Simulation summary

ωB97M-V/SMD//B3LYP-D4 run on first transition state in the aqueous cleavage of the Hf-O bond of Hf(OH)3-OHf(OH)3 (a cluster model of HfO2) by HO2⁻ (keeping its O-O bond), 3 further explicit waters, etchant at 1 mol/L, a path on which the metal first binds the new group; at this point: Hf-O forms finished: WBI of the Hf–O bond to the leaving group = 0.49, q_IAO(central Hf) = 1.78 e, IAO charge on the leaving O = -0.82 e, Wiberg bond order (WBO) of the forming hafnium–oxygen bond = 0.03
CCSD(T)//ωB97X-D3(BJ) run on dissociative electron capture by gaseous ZrOF to give ZrO + F⁻ (remark: not checked against measurements; a ground state's spin is unsure) finished: 0 K thermochemical limit for the reaction = 2.91 eV
DFT (r2SCAN) run on amorphous InGaZnO_x (In/Ga/Zn molar ratio 1/3/6), O atom (bonded to 4 Zn; 3.71 Å from the defect) at an O vacancy holding one H (charge +1; as H on metal; the missing O was bonded to 2 Ga and 2 Zn; nearest metals Ga at 1.9 Å, Zn at 2.1 Å, Zn at 2.5 Å, Ga at 3.0 Å and Zn at 3.1 Å) (remark: not checked against measurements; a learned potential made the glass; without the cell's charged background, about 0.2 eV higher per unit of positive charge; with the core hole its sign may differ) finished: O 1s BE shift (initial state only) vs. mean O BE of the defect-free film = -0.05 eV, O 1s binding energy shift without final-state effects, relative to the same atom in the absence of the defect = -0.21 eV
hybrid DFT (HSE06) run on α-quartz SiO2 (P3221), As on Si's site next to C on Si's site, charge 0, spin 1/2, about C1 symmetry, nucleus: O with 1 Si at 1.62 Å and 1 As at 1.73 Å, 1.73 Å from the atom with the most spin, the lower in isotropic coupling's size of 2 such (remark: this charge is never the stable one) finished: p-projected spin magnetization within the atom's PAW sphere = 0.029 electrons